First-principles data

1. CrTi15N16 [Im-3m, No. 229], Cr as a dilute alloying solute: DFT (r2SCAN) impurity solution enthalpy -0.37 eV, dissolution energy per dopant atom at saturation 0.32 eV, change in supercell volume induced by a single dopant atom -1.0 Å³, dopant–vacancy binding energy -0.05 eV
2. La28FePd11 [Cm, No. 8], Fe as a dilute alloying solute: DFT (r2SCAN) impurity solution enthalpy 0.64 eV, dissolution energy per dopant atom at saturation 0.64 eV, change in supercell volume induced by a single dopant atom -2.1 Å³
3. W7Mo24Pt [Fm-3m, No. 225], Pt as a dilute alloying solute: DFT (r2SCAN) impurity solution enthalpy 0.36 eV, dissolution energy per dopant atom at saturation 1.06 eV, change in supercell volume induced by a single dopant atom -0.5 Å³, dopant–vacancy binding energy 0.61 eV
4. WAl31 [Pm-3m], dilute W solute: DFT (r2SCAN) impurity solution enthalpy -0.33 eV, dissolution energy per dopant atom at saturation 0.75 eV, change in supercell volume induced by a single dopant atom -3.1 Å³, dopant–vacancy binding energy -0.28 eV